Computed values

We ran PBEsol on HSE06 geometries on S on O's site in bixbyite In2O3 (Ia-3) (charge +3, spin 1/2, about C1 symmetry, nucleus: In with 6 O at 2.11 to 2.22 Å, 4.84 Å from the atom with the most spin) (remark: this charge is never the stable one; the isotropic part lacks core polarization) and found that its indium-115 isotropic HFC constant is -52.6 MHz and its ¹¹⁵In dipolar hyperfine coupling T (A∥ = A_iso + 2T) is 3.17 MHz.